DFT results

Crystal & Space group & Case & Functional & Result & measured \\
\hline
TaWAl$_6$ & C2/m, monoclinic & - & WC & mean density of states in a window of roughly ±0.2 eV centred on E$_F$ 0.408 states/eV per atom & - \\
Sr$_3$NiO & Pm$\bar{3}$m, cubic & - & vdW-DF2 & mean density of states in a window of roughly ±0.2 eV centred on E$_F$ 0.562 states/eV per atom; Voigt–Reuss–Hill shear modulus 20.97 GPa; VRH-averaged elastic modulus E 53.55 GPa; single-crystal elastic constant C11 69.27 GPa; single-crystal elastic constant C12 25.28 GPa; single-crystal elastic constant C44 20.32 GPa & - \\
rhenium hexafluoride (ReF$_6$) & R$\bar{3}$, rhombohedral & keeping the MnF$_6$ lattice & GAM & mean density of states in a window of roughly ±0.2 eV centred on E$_F$ 0.948 states/eV per atom; spin polarization near the Fermi level 100 %; largest local magnetic moment (spin contribution) 0.803 μ_B & - \\
RuNiAl$_2$ & P4/mmm, tetragonal & +3% (100) biaxial strain, out-of-plane dimension fixed & PBEsol & mean density of states in a window of roughly ±0.2 eV centred on E$_F$ 0.284 states/eV per atom; avg. Fermi velocity v$_F$ 5.409 10⁵ m/s; ΔE vs. the undeformed cell 30.32 meV atom⁻¹; mean in-plane stress σ$_∥$ (positive = tensile) 12.24 GPa & - \\
Cu2Sb-type manganese aluminum germanide & - & uniaxial ε_[100] = +1%, ε$_⊥$ = 0 & optB88-vdW & mean density of states in a window of roughly ±0.2 eV centred on E$_F$ 0.556 states/eV per atom; spin polarization near the Fermi level -54.05 %; largest local magnetic moment (spin contribution) 1.738 μ_B & unstrained MnAlGe (Cu2Sb type, P4/nmm): ordered moment = 1.7 μB (for Mn, M(I) site) \\
YLuBi$_2$ & P4/mmm, tetragonal & - & PBEsol+SOC & mean density of states in a window of roughly ±0.2 eV centred on E$_F$ 0.166 states/eV per atom & - \\
Nb2CrMo & P4/mmm & - & rMS-RPBEl & mean density of states in a window of roughly ±0.2 eV centred on E$_F$ 0.751 states/eV per atom; avg. Fermi velocity v$_F$ 6.231 10⁵ m/s & - \\
Mo$_2$TaS$_6$ & C2/m, monoclinic & - & LDA & mean density of states in a window of roughly ±0.2 eV centred on E$_F$ 0.229 states/eV per atom & - \\
Ti2PdAuGa4 & Amm2 & - & PBEsol & mean density of states in a window of roughly ±0.2 eV centred on E$_F$ 0.700 states/eV per atom & - \\
Cu2V2Se3S3 & Pm & +1.5% uniaxial strain along [001], other dimensions held & rev-vdW-DF2 & mean density of states in a window of roughly ±0.2 eV centred on E$_F$ 0.615 states/eV per atom; ΔE vs. the undeformed cell 1.284 meV atom⁻¹; longitudinal stress in uniaxial tension (+) or compression (−) 1.542 GPa & - \\
Dy2S2Te & I4/mmm & on the lattice of Ce2S2Te & PBEsol & mean density of states in a window of roughly ±0.2 eV centred on E$_F$ 3.059 states/eV per atom; spin polarization near the Fermi level -90.69 %; largest local magnetic moment (spin contribution) 4.710 μ_B & - \\
NaCu$_3$Se$_2$ & R$\bar{3}$m, rhombohedral & keeping the NaCu$_3$Te$_2$ lattice & PBEsol & mean density of states in a window of roughly ±0.2 eV centred on E$_F$ 0.340 states/eV per atom & - \\